Simulation summary

HSE06 hybrid DFT run on Nb4InC2Bi [P-6m2] finished: mean density of states in a window of roughly ±0.2 eV centred on EF = 0.351 states/eV per atom
DFT (PBEsol) run on ordered ScAs0.5Sb0.5 (11-20) [R-3m], thickness t = 5.9 Å finished: mean density of states in a window of roughly ±0.2 eV centred on EF = 0.593 states/eV per atom